Computed values

DFT-PBEsol predicts that MgZnSe$_{2}$ (P4/mmm) has an electronic density of states near the Fermi level (within about 0.2 eV) of 0.287 states/eV per atom, a mean Fermi velocity ⟨v$_{F}$⟩ of 3.176 10⁵ m/s, a Hill shear modulus of 40.21 GPa, a polycrystalline Young's modulus (Hill) of 101.9 GPa, a stiffness matrix element C11 of 125.1 GPa and a stiffness matrix element C12 of 47.86 GPa. DFT-PBEsol predicts that Ti$_{4}$Mn$_{3}$Fe (P4/mmm) (+1% isotropic strain within the (100) plane) has an electronic density of states near the Fermi level (within about 0.2 eV) of 0.925 states/eV per atom, an energy difference ΔE with respect to the unstrained lattice of 2.801 meV per atom and a half-trace of the in-plane stress tensor (compression negative) of 3.801 GPa. DFT-HSE06 predicts that SrPd$_{5}$Ga$_{2}$ (Immm) (-1.2% isotropic strain within the (100) plane) has an electronic density of states near the Fermi level (within about 0.2 eV) of 0.227 states/eV per atom, an energy difference ΔE with respect to the unstrained lattice of 2.910 meV per atom and a half-trace of the in-plane stress tensor (compression negative) of -2.148 GPa. DFT-r2SCAN predicts that Zr$_{2}$CdC (P6$_{3}$/mmc) has an electronic density of states near the Fermi level (within about 0.2 eV) of 0.600 states/eV per atom. HSE06+D3(BJ) gives W$_{2}$NbS$_{6}$ (P$\bar{6}$m2) an electronic density of states near the Fermi level (within about 0.2 eV) of 0.242 states/eV per atom. DFT-PBEsol gives Co$_{2}$Pt$_{7}$ (P$\bar{3}$1m) an electronic density of states near the Fermi level (within about 0.2 eV) of 1.142 states/eV per atom, a spin polarisation in the vicinity of the Fermi level of -37.02 % and a max. atomic spin moment m$_{s}$ of 2.018 μ_B. DFT (LDA) gives Bi2RuScO6 (P4/mmm, No. 123) an electronic density of states near the Fermi level (within about 0.2 eV) of 0.523 states/eV per atom and a max. atomic spin moment m$_{s}$ of 0.000 μ_B. DFT-HSE06 gives Mn$_{2}$RuAuSb$_{2}$ (P$\bar{4}$m2) an electronic density of states near the Fermi level (within about 0.2 eV) of 0.376 states/eV per atom, a spin polarisation in the vicinity of the Fermi level of 8.21 % and a max. atomic spin moment m$_{s}$ of 4.234 μ_B. DFT-r2SCAN gives PtP (R-3m) an electronic density of states near the Fermi level (within about 0.2 eV) of 0.488 states/eV per atom and a mean Fermi velocity ⟨v$_{F}$⟩ of 6.639 10⁵ m/s. r2SCAN+D3(BJ) predicts that TiPt$_{2}$SSe$_{5}$ (P3m1) (+1% isotropic strain within the (0001) plane) has an electronic density of states near the Fermi level (within about 0.2 eV) of 0.155 states/eV per atom, an energy difference ΔE with respect to the unstrained lattice of 2.140 meV per atom and a half-trace of the in-plane stress tensor (compression negative) of 1.611 GPa. N12 gives Si$_{5}$C$_{3}$ (P$\bar{4}$m2) (external pressure of 3 GPa) (remark: doubtful) an electronic density of states near the Fermi level (within about 0.2 eV) of 0.262 states/eV per atom. DFT-PBEsol predicts that Ti2NbMn3 (P4/mmm) (-1.5% uniaxial strain along [001]) has an electronic density of states near the Fermi level (within about 0.2 eV) of 0.873 states/eV per atom, an energy difference ΔE with respect to the unstrained lattice of 3.074 meV per atom and a uniaxial tensile stress (negative in compression) of -4.997 GPa. r2SCAN+SOC gives Au$_{4}$Pb (I4/m) an electronic density of states near the Fermi level (within about 0.2 eV) of 0.321 states/eV per atom. DFT-HSE06 predicts that NiSi (nickel monosilicide) (Pmmn) (strained +3.6% in shear between [010] and [100]) has an electronic density of states near the Fermi level (within about 0.2 eV) of 0.188 states/eV per atom and a mean Fermi velocity ⟨v$_{F}$⟩ of 8.124 10⁵ m/s. HLE17 gives NiAs-type niobium monosulfide (uniaxial [1$\bar{1}$00] strain of -1.5%) an electronic density of states near the Fermi level (within about 0.2 eV) of 0.745 states/eV per atom and a mean Fermi velocity ⟨v$_{F}$⟩ of 4.866 10⁵ m/s. DFT-PBEsol gives Rb2LiCdF6 (Fm-3m) (-1% biaxial strain in the (001) plane) an electronic density of states near the Fermi level (within about 0.2 eV) of 0.735 states/eV per atom, an energy difference ΔE with respect to the unstrained lattice of 0.893 meV per atom and a half-trace of the in-plane stress tensor (compression negative) of -0.700 GPa. optB86b-vdW gives Pt$_{4}$Cd$_{3}$Al (I4/mmm) an electronic density of states near the Fermi level (within about 0.2 eV) of 0.252 states/eV per atom. DFT (LDA) predicts that VNi5 (C2/m) has an electronic density of states near the Fermi level (within about 0.2 eV) of 1.026 states/eV per atom. DFT-PBEsol predicts that In2Ge5 (R-3m) (remark: doubtful) has an electronic density of states near the Fermi level (within about 0.2 eV) of 0.413 states/eV per atom. rSCAN gives zinc-blende cobalt mononitride (-1% isotropic strain within the (110) plane) an electronic density of states near the Fermi level (within about 0.2 eV) of 0.713 states/eV per atom and a mean Fermi velocity ⟨v$_{F}$⟩ of 4.981 10⁵ m/s. r2SCAN+D3(BJ) predicts that Ba$_{3}$LiMg$_{4}$ (P4/mmm) has an electronic density of states near the Fermi level (within about 0.2 eV) of 0.859 states/eV per atom. DFT-HSE06 gives W3Mo4 (I4/mmm) (remark: doubtful) an electronic density of states near the Fermi level (within about 0.2 eV) of 0.432 states/eV per atom. DFT (LDA) predicts that Sr$_{2}$Ni$_{3}$Sb$_{4}$ (P$\bar{4}$m2) has an electronic density of states near the Fermi level (within about 0.2 eV) of 0.499 states/eV per atom. PBEsol+SOC predicts that FeCN$_{2}$ (iron carbodiimide) (P6$_{3}$/mmc) (remark: not the ground state) has an electronic density of states near the Fermi level (within about 0.2 eV) of 0.562 states/eV per atom, a max. atomic spin moment m$_{s}$ of 3.467 μ_B and a maximum magnitude of the site-projected orbital moment of 0.073 μ_B.